First-principles data

formula	space group	functional	smallest vertical gap relative to the band gap Eg, both from DD-r2SCANH [eV]
lanthanum tantalum oxynitride	No. 9	DD-r2SCANH with spin-orbit coupling	0.16
GaLa3O6	No. 36	DD-r2SCANH with spin-orbit coupling	0.13
RbSrCO3F	No. 187	DD-r2SCANH with spin-orbit coupling	0.00
RhAgCs2F6	No. 225	DD-r2SCANH with spin-orbit coupling	0.13
Bi2Rb2S3F2	No. 12	DD-r2SCANH with spin-orbit coupling	0.05
KI2O5F	No. 7	DD-r2SCANH with spin-orbit coupling	0.04
LiClF2	No. 12	DD-r2SCANH	0.01
simmonsite (AlLiNa2F6)	-	DD-r2SCANH	0.00